Simulation summary

Ca2NiPtGa (Imm2), at 1.5 GPa by r2SCAN -> density of states within about 0.2 eV of the Fermi energy 0.463 states/eV per atom
chalcopyrite AGSe, at 1.5 GPa by HSE06 -> volumetric change -2.543 %
Zn2Sn2AsBiSb2 (C2) by LDA -> calculated energy gap 0.0 eV
digallium pentatelluride (I4/m) by PBEsol -> K_0 23 GPa
RuRhP (F-43m) by HSE06 -> density of states within about 0.2 eV of the Fermi energy 0.660 states/eV per atom, ⟨v_F⟩ 6.472 10⁵ m/s
TlCdBiCl6 (P312) by MACE-MPA-0 (machine-learned potential) -> K_0 14 GPa
Cu2InGaSe3S (Cm) by HSE06 -> calculated energy gap 1.0 eV
NaAgGe2H6 (Pm) by HSE06 -> calculated direct band gap 2.861 eV
KFePb2O6 (R3) by r²SCAN+rVV10 (remark: not the ground state) -> V/N 14 A^3/atom
PtNiCuAl3 (P4mm) by HSE06 (remark: without LO-TO splitting) -> highest-frequency Γ mode without LO–TO splitting 373 1/cm
ZnCdSn2P3Sb (P1) by r2SCAN -> V/N 26 A^3/atom
Sc2HfO5 (Cmcm) by PBEsol -> enthalpy of formation -3.6 eV/atom